{"compound": "γ-GaSe", "space_group": "No. 160", "system": "neutral Ga monovacancy (V_Ga) (site 2 of 2), Se-rich environment, 28 atoms per supercell", "method": "LDA", "remark": "doubtful: it includes the strain energy of another functional's geometry", "defect formation enthalpy ΔHf [eV]": 1.89}
{"compound": "CNb2S MAX phase", "system": "neutral Nb monovacancy (V_Nb), 32-atom simulation cell, with respect to the elemental phases", "method": "TPSS", "remark": "doubtful: it includes the strain energy of another functional's geometry", "defect formation enthalpy ΔHf [eV]": 1.54}
{"compound": "1T-HfSe2", "space_group": "No. 164", "system": "two-dimensional crystal, 5-layer slab", "method": "SevenNet-l3i5+D3(BJ) (machine-learned potential)", "energy of cleavage [J m-2]": 0.45}
{"compound": "maslovite (BiPtTe)", "system": "neutral Te-on-Bi antisite (Te_Bi), 24-atom simulation cell, with respect to the elemental phases", "method": "SCAN", "remark": "doubtful: it includes the strain energy of another functional's geometry", "defect formation enthalpy ΔHf [eV]": 0.17}
{"compound": "HfN4Ti3", "space_group": "No. 12", "method": "PET-OMAD-S (machine-learned potential)", "cell volume per atom [Å³/atom]": 9.9}
{"compound": "(11-20) NNaSn surface", "space_group": "No. 186", "system": "thickness t = 5.0 Å", "method": "r2SCAN", "conduction band minimum below the vacuum level [eV]": 2.10}
{"compound": "Cl4Cs2InLi", "space_group": "No. 99", "system": "Te at the Cl position (Te_Cl) (next to 1 Li), on 1 of 16 sublattice sites", "method": "r2SCAN0", "remark": "doubtful", "theoretical largest spacing between adjacent energy levels near the Fermi level [eV]": 2.292}
{"compound": "(11-20) CuPt-ordered AsIn2P surface", "space_group": "No. 160", "system": "thickness t = 4.2 Å", "method": "HSE06@PBE", "conduction band minimum below the vacuum level [eV]": 3.31}